Computed values

Q: What does r2SCAN+rVV10 give for amorphous Te₀.₄₇Sb₀.₄₃Ge₀.₁ (remark: a learned potential made the glass)?
A: The density is 5.861 g/cm³, the Young's modulus is 23.1 GPa, the mean coordination is 2.79, the mean bond length is 2.851 Å and the formation energy is 0.0473 eV/atom.

Task: estimate the r2SCAN+rVV10 result for amorphous Se₀.₅₇Sb₀.₄₃ (remark: a learned potential made the glass).
Answer: density 5.302 g/cm³, Young's modulus 20.6 GPa, mean coordination 2.60, mean bond length 2.669 Å and formation energy -0.176 eV/atom